Simulation summary

Compound; Symmetry; System; Theory; Work function φ [eV]
PrNiSn3; Cmmm; (111) surface, no spin; r2SCAN; 3.9
Mn3Fe3BP2; P-62m; (10-11) surface; r2SCAN; 3.8